* BaHg2 (Imma), gallium incorporated on the mercury sublattice (GaHg), substitution level 1/16: PET-OMAD-S (machine-learned potential) substitution energy 0.2 eV
* EuFe2Si2 (I4/mmm), Cr substituting for Fe, 1 in 10: DFT-r2SCAN (remark: doubtful) substitution energy 0.7 eV
* Ga5AlSb6 (Pm), arsenic incorporated on the antimony sublattice (AsSb) (site 5 of 6), substitution level 1/12: DFT-r2SCAN substitution energy -0.2 eV
* SrY2Al9 (R-3m), barium incorporated on the strontium sublattice (BaSr), substitution level 1/4: MS0 (remark: doubtful: it includes the strain energy of another functional's geometry) substitution energy 0.0 eV
* TiPtO4 (I41md), N substituting for O (next to 2 Pt and 1 Ti), 1 in 24: DFT-r2SCAN substitution energy 3.0 eV
* Mg2LaZn3 (P6/mmm), mercury incorporated on the zinc sublattice (HgZn), substitution level 1/18: DFT-r2SCAN substitution energy -0.3 eV
* La2Cu3AuAs4 (C222), Sb substituting for As (site 3 of 3), 1 in 12: DFT-PBEsol substitution energy 0.2 eV
* BaMg2Sb2 (C2/c), As substituting for Sb, 1 in 16: GAM (remark: doubtful: it includes the strain energy of another functional's geometry) substitution energy -0.3 eV
* Sc5Hf3N8 (R-3m), S substituting for N (next to 3 Hf and 3 Sc), 1 in 16: DFT-PBEsol substitution energy 2.5 eV
* ordered MoS1.5Se0.5 (R3m), phosphorus incorporated on the selenium sublattice (PSe) (site 1 of 2), substitution level 1/6: rVV10 (remark: doubtful: it relaxed to a cell whose proportions differ from the given one's by over 8%) substitution energy 1.1 eV
* TaNbMo5P7 (P3m1), arsenic incorporated on the phosphorus sublattice (AsP) (site 2 of 7), substitution level 1/21: mBEEF (remark: doubtful: it includes the strain energy of another functional's geometry) substitution energy 0.7 eV
* FePt5 (P-62m), nickel incorporated on the iron sublattice (NiFe), substitution level 1/6: PET-OMat-S (machine-learned potential) substitution energy 0.6 eV
* plattnerite (plumbic oxide), gallium incorporated on the lead sublattice (GaPb), substitution level 1/8: optB88-vdW substitution energy -0.8 eV
* Sr2Pt4Zn3Ga (C222), copper incorporated on the platinum sublattice (CuPt) (site 1 of 3), substitution level 1/12: PET-OMat-S (machine-learned potential) substitution energy 1.2 eV
* Ti3WAl2 (P4/mmm), rhenium incorporated on the tungsten sublattice (ReW), substitution level 1/4: MS1 (remark: doubtful: it includes the strain energy of another functional's geometry) substitution energy -0.8 eV
* TaCo3 (P63/mmc), Cu substituting for Co, 1 in 18: DFT (LDA) (remark: doubtful: it includes the strain energy of another functional's geometry) substitution energy 0.5 eV